- Al₄Ni₂PtIr (space group R3̄m): DFT-PBEsol calculated VBM–CBM gap 0.0 eV
- Ge₂Al₂S₅ (space group P3̄m1): LDA (VWN) calculated VBM–CBM gap 0.0 eV